formula & space group & case & method & remark & result \\
\hline
amorphous In-Zn oxide (In:Zn = 2:1) & - & In atom (bonded to 6 O at 2.04 to 2.35 Å), defect-free, quenched sample 6 & r2SCAN with semicore states & such values missed their lab check, which had only other elements; a learned potential made the glass & ¹¹⁵In quadrupole coupling C_Q (eQV_zz/h) -342 MHz \\
the reaction CoCl2* → CoCl* + Cl* on Si-terminated CoSi2(111) precovered with 10.8 H per nm² & - & 1.12 nm² cell & rev-vdW-DF2 & this method puts whole depositions too far uphill & Δ$_{r}$E for separately adsorbed species -0.42 eV \\
inward hopping of H at the Ru (0001) facet & - & H coverage 10.5 nm⁻² (6 per cell), least strongly bound atom, lowest-energy subsurface site at depth ≤ 2.15 Å → lowest-energy site at depth 2.15–4.3 Å, others stay on the surface & rev-vdW-DF2 & not checked against measurements; not the effective barrier, as the route passes a lower minimum that would trap the atom & transition-state energy relative to the initial state, excluding zero-point energy 0.67 eV \\
SiMe3(NMe2) adsorbed on GaAs(110), with one OH on each top Ga and one H on each top As & - & adsorbed without dissociation, 0.74/nm² & r2SCAN+rVV10 & the surface is metastable, as it has a lower form; at best metastable, as a reacted form is lower in r2SCAN+rVV10 & E$_{def}$,surf 0.07 eV; deformation energy of the adsorbate 0.02 eV; E$_{int}$ between the deformed adsorbate and surface -0.84 eV; nonlocal correlation contribution to the adsorption energy (dispersion) -0.36 eV \\
AuAl$_{2}$ (purple gold) & Fm$\bar{3}$m & substitutional osmium on the gold site (OsAu) & RPBE on r2SCAN geometries & not checked against measurements & dissolution energy of Os with elemental bulk Os and Au as reference states 0.36 eV \\
perovskite SrTiO$_{3}$:Ca (4 Ca_Sr per 8 f.u.) & - & (111) layer commensurately strained to SrRuO$_{3}$, single SQS realization, P1 space group & r2SCAN+rVV10 & not checked against measurements & mean strontium–ligand distance 2.693 angstrom; shortest Sr bond length 2.473 angstrom; effective number of neighbours coordinating strontium 10.3; Δr$_{max}$(Sr) from the ideal site 0.16 angstrom; mean calcium–ligand distance 2.523 angstrom; shortest Ca bond length 2.360 angstrom \\
RuAl (ruthenium aluminide) & Pm$\bar{3}$m & substitutional-interstitial Cu-N pair (Cu on the Ru site), CsCl-type structure, 108-site supercell, separation 3.72 Å, 1 shared host neighbour, N with 2 Al and 4 Ru neighbours & PBEsol on rescaled r2SCAN geometries & not checked against measurements & binding energy E$_{b}$ (positive values indicate an attractive interaction) -0.092 eV \\
wurtzite gallium(III) nitride & - & substitutional manganese on the gallium site paired with a nitrogen interstitial (Mn$_{\mathrm{Ga}}$–N$_{\mathrm{i}}$), charge -1, spin 2, about Cs symmetry, nucleus: Ga with 4 N at 1.91 to 1.97 Å, 3.26 Å from the atom with the most spin & HSE06 & the isotropic part lacks core polarization & isotropic hyperfine parameter a(⁶⁹Ga) 7.12 MHz; axial hyperfine coupling constant b of ⁶⁹Ga (with A∥ = a + 2b) 0.68 MHz \\